DFT results

When neutral arsenic on the copper site (site 1 of 3) in Cu4Ca2GeAs3 in P-4m2 (simulation box of 30 atoms) is calculated with r²SCAN, the average outward breathing displacement of the defect's nearest neighbours is 0.162 Å and the maximum host-atom displacement is 0.164 Å.
We ran r2SCAN+SOC on a neutral palladium vacancy (14-fold site) in Sn4Ag2Ni3Pd3 in P2/m (24-atom cell, chemical potentials of the pure elements) (remark: doubtful: it includes the strain energy of another functional's geometry) and found that its formation energy is 0.78 eV.
We ran DFT-LDA on GaAgPd2 in P4/mmm and found that its calculated energy band gap is 0.00 eV.
We ran HISS on IrRb4O4 in I4/m (remark: not the ground state) and found that its calculated energy band gap is 3.16 eV.
We ran HSE on Zn6AgAu8(10-11) surface in R-3 (t_film = 11.9 Å) (remark: doubtful: it includes the strain energy of another functional's geometry) and found that its surface energy is 0.56 J m⁻².
We ran HSE on Ga2ZnPdSc4(11-20) surface in R-3m (t_film = 7.0 Å) and found that its work function φ is 3.96 eV.
When AlZn2AgLa4(10-10) surface in R-3m (t_film = 6.1 Å) is calculated with r2SCAN+SOC (remark: doubtful: it includes the strain energy of another functional's geometry), the surface energy is 0.93 J m⁻².
We ran HSE on Pd4VTi in C2/m and found that its DOS near EF (about ±0.4 eV) is 0.609 states/eV per atom.